crystal, case, theory, remark, energy change on desorption of the etch product [eV]
m-HfO₂(1̄11) fluorinated to 18.3 F per nm², "reaction Hf(NH3)* + 4 F* → Hf vacancy + HfF4(NH3)(g) at a top Hf atom (originally bonded to already come out onto the surface, 6.3 Å from its site, and has 6 F), reconstructed surface, 1.31 nm² cell", HSE06-D3(BJ)//r2SCAN+rVV10, "not checked against measurements; the surface has many rebuilt forms, and lower ones may exist; the surface is metastable, as it has a lower form", 3.00
F-terminated α-Al₂O₃(0001) (10.2 F/nm²), "reaction Al(C2H5)* + 2 F* → Al vacancy + AlF2(C2H5)(g) at a top Al atom (originally bonded to 3 F and 3 O), reconstructed surface, 1.37 nm² cell", RPBE//r2SCAN+rVV10, "not checked against measurements; a state may be metastable; the starting site has a lower form; the surface has many rebuilt forms, and lower ones may exist", 2.61